Calculated properties

compound; symmetry; case; theory; γ_surf [J m⁻²]
Li3PaO4; I4/mmm; (100) surface; DFT (r2SCAN); 0.77
stannite-type CuZn2InSe4(001) surface; -; -; DFT (r2SCAN); 0.55
CuSc5S8; F-43m; (311) surface; DFT (r2SCAN); 0.56
Mg2In(11-20) surface; No. 189; -; DFT (r2SCAN); 0.73